Na₂InCrO₄ in C2/m | PBE | me* 0.38 m₀
ordered BaZr₀.₅Ti₀.₅O₃ in P4/mmm, -1.5% biaxial strain in the (110) plane, other dimensions held | PBE | mean nearest-neighbour (NN) spacing 2.176 Å | shortest Ti–neighbor distance in the first coordination shell 1.960 Å | maximum first-shell Ti–neighbour separation r_max 2.044 Å
GaSe, atomically thin sheet | HSE06@PBE | VBM depth below vacuum 6.30 eV
NbMoN₂ in Pmm2 | PET-OMat-S (machine-learned potential) | formation energy from the elements -0.78 eV/atom
ScTaO₄ in Pnc2, +1.6% uniaxial strain along [001] | PBEsol | min. optical phonon freq. at Γ (imag. as negative) 132.7 cm^-1
Zn4S3Te in Cm | HSE06@PBE | calculated min. direct gap 1.693 eV
WMoS2Se2 in Cm | r2SCAN+D3(BJ) | volume per atom 19.2 Å³ per atom
Mo₂ReS₅Se in P3m1, +1.8% shear strain between [1-100] and [0001] | PBE+D3(BJ) | net magnetization 0.06 Bohr magnetons per atom